InxGa1−xAs (x = 0.1875)–Ge heterointerface on a (110) Ge substrate | HSE06 + spin-orbit coupling (remark: this method failed a lab check: barrier for electrons) | electron barrier from the first layer into the second 0.121 eV
Be on Ga2AsSb(110) | r²SCAN | interface energy 1.60 J/m²